Calculated properties

r2SCAN+rVV10 gives pyridine adsorbed on amorphous HfO2 film surface with an areal OH density of 6.7/nm² (simulation cell cross-section 1.19 nm²) (remark: one patch of a glass that a learned potential made) a shortest distance from the molecule's N to the surface's Hf of 2.52 Å and a net Bader charge of the adsorbed molecule of 0.04 e.